Computed values

| Compound | Space group | System | Theory | Remark | Volume per atom [A^3/atom] |
|---|---|---|---|---|---|
| CaIn2 | P63/mmc | +1.5% biaxial strain in the (11-20) plane | PET-OMat-S (machine-learned potential) | - | 28.4 |
| YTiH₆ | Fm3̄m | - | PBEsol | - | 14.6 |
| Mg₂AgF₅ | Cmcm | - | LDA | - | 12.1 |
| TiCoAl₂ | P4/mmm | - | MACE-MPA-0 (machine-learned potential) | - | 14.0 |
| Ca₄CuO₅ | I4/m | - | PBEsol | - | 12.7 |
| KRuO3 | Pm-3m | - | r2SCAN | - | 11.6 |
| SrRuFeO6 | P-31m | - | r2SCAN | not the ground state | 13.0 |
| Cu₄Al | P2₁3 | -2% isotropic strain within the (110) plane | PET-OMAD-S (machine-learned potential) | - | 11.8 |
| B7N3P3As | Imm2 | at 4 GPa | GFN1-xTB (tight binding) | - | 9.2 |
| Fe₄PdAl₅ | P4/mmm | - | PET-OMat-S (machine-learned potential) | - | 12.3 |
| Al5As2Sb3 | R-3m | -1% uniaxial strain along [0001] | PBEsol | - | 21.0 |
| Ba₃CoC₄ | C2/m | - | PBEsol | - | 19.9 |